Simulation summary

We ran PBEsol ΔSCF on r²SCAN+rVV10 geometries on a Si atom (bonded to 2 H and 2 Cl) of intact adsorbed SiH2Cl2 on AlN(0001), with three F for every four top Al atoms (coverage 1.00 per nm²) (remark: its lab check passed, but had no case like this; the slab has an unscreened polarization field; the slab's own field lowers the top's lines by roughly 0.55 eV against the substrate's; at best metastable, as a reacted form is lower; a bond of the surface opens) and found that its binding energy Eb of the silicon 2p3/2 level with respect to the vacuum level of the surface without adsorbates (calibrated to one measured line) is 108.77 eV.

When the Bi_{Se} defect in rock-salt lead selenide in Fm-3m is calculated with DD-RSH-CAM (remark: this method missed its lab check), the max. stable charge state q is 0.00 e and the lowest value of q among the stable charge states is -1 e.

When the protonolysis reaction HfI4 + (CH3)2NNH2 → Hf(CH3N(CH3)NH)I3 + HI in the gas phase is calculated with transition-state theory with Eckart tunneling on ωB97M-V//ωB97X-D3(BJ) (remark: this method missed its lab check on rates), the log10 P_rxn (per collision, T = 100 °C, high-pressure limit) is -6.3, the log10 P_rxn (per collision, T = 200 °C, high-pressure limit) is -6.2, the log10 P_rxn (per collision, T = 300 °C, high-pressure limit) is -6.2 and the log10 P_rxn (per collision, T = 400 °C, high-pressure limit) is -6.1.

We ran HSE06 ΔSCF on r²SCAN geometries on an O atom (neighbours Ga at 1.93 Å (which has 5 O), Zn at 2.08 Å (5 O), In at 2.18 Å (6 O), In at 2.34 Å (6 O)) in amorphous In-Ga-Zn oxide (In:Ga:Zn = 3:1:1) (defect-free, quenched sample 7) (remark: not checked against measurements; a learned potential made the glass) and found that its O 1s chemical shift in binding energy, referenced to the average of all O sites in the defect-free film is -0.63 eV.

When the reaction SiH2SiH2* → 2 SiH2* on Sc/Si-terminated ScSi(010) (axes c < a < b) is calculated with harmonic transition-state theory on RPBE//rev-vdW-DF2, the log10 of the forward rate coefficient in s⁻¹ at 200 °C is 5.0, the log10 of the forward rate coefficient in s⁻¹ at 300 °C is 6.4, the log10 of the forward rate coefficient in s⁻¹ at 400 °C is 7.4 and the common logarithm of the rate constant of the back reaction in s⁻¹ per site, at 300 °C and unit coverages is 7.4.

We ran rev-vdW-DF2 on Al(CH3CH(CH2)CH3)2 adsorbed on Al/Cu-terminated η2-CuAl(001) (axes b < c < a) (remark: this method missed its lab check) and found that its formation energy, ΔE_form, using solid Al, CH4 gas and H2 gas as references is 4.03 eV.

When a top Ba atom (originally bonded to 7 F) carrying 2 C2H5 (the surface has 2 F fewer) on BaF2(111) (1.48 nm^2 surface supercell) is calculated with r²SCAN+rVV10, the Bader charge of the Ba atom is 1.65 e, the summed ligand Bader charge is -1.54 e, the outward movement of the Ba atom is -0.01 angstrom, the shortest bond length between the Ba atom and the surface is 2.63 angstrom and the Nb(Ba–surface), remaining is 5.

We ran RPBE//rev-vdW-DF2 on CN adsorbed on Al/Cu-terminated θ-CuAl2(101) (remark: the same calculation in rev-vdW-DF2 missed its lab check) and found that its formation energy referenced to gas-phase CH4, NH3 and H2 is 2.80 eV.

When a substrate-free ZrO2 film 6 cation layers thick, cut parallel to the (101) plane of the tetragonal P42/nmc crystal (orientation given for a 3.6 × 3.6 × 5.2 Å bulk cell, uncapped, strontium doping in the outermost cation plane, 1 Sr in place of Zr with 1 oxygen vacancy per 45 Å² cell) is calculated with r²SCAN+rVV10 (remark: not checked against measurements), the dopant-induced mean bond-vector change of cation layer 1 (layers counted from the face near the dopants) is 0.52 angstrom, the dopant-induced mean bond-vector change of cation layer 2 (layers counted from the face near the dopants) is 0.23 angstrom, the dopant-induced mean bond-vector change of cation layer 3 (layers counted from the face near the dopants) is 0.06 angstrom, the dopant-induced mean bond-vector change of cation layer 4 (layers counted from the face near the dopants) is 0.01 angstrom, the dopant-induced mean bond-vector change of cation layer 5 (layers counted from the face near the dopants) is 0.02 angstrom and the dopant-induced mean bond-vector change of cation layer 6 (layers counted from the face near the dopants) is 0.04 angstrom.

We ran r²SCAN ΔSCF on an added F atom (bonded to 2 Ti at 2.16 to 2.23 Å and 2 Hf at 2.35 to 2.37 Å; 1.4 Å outside the electrode's outer plane that the polarization points away from) at F on O's site (1.4 Å outside the electrode's outer plane that the polarization points away from) in a stack of orthorhombic Hf0.5Zr0.5O2 thin film between (111)-oriented TiN electrodes (remark: atoms' shifts narrowly missed their lab check; one small model of the interface; atoms move off their sites; the stack's own moments are left out; the oxide's binding energies are probably too high) and found that its F 1s BE (vs. EF, calibrated to one measured line) is 686.27 eV.

We ran dielectric-dependent range-separated hybrid r²SCAN on Ta substitutional at the S site of freestanding single-layer 2H-WS2 (remark: a charge is only barely stable; such values missed their lab check) and found that its charge-state transition level (0/-) referenced to the VBM is 2.83 eV, its charge-state transition level (0/-) under the CBM is 0.10 eV and its Fermi-level position of the 0/-1 charge-state transition, with the vacuum level as zero is -3.60 eV.

We ran binary-encounter-Bethe (BEB) theory on G0W0 levels//ωB97X-D3(BJ) on gaseous MnF4 (name: manganese tetrafluoride) (remark: not checked against measurements) and found that its peak total electron-impact ionisation cross-section is 7.93 Å² and its electron energy at which the ionization cross section peaks is 122 eV.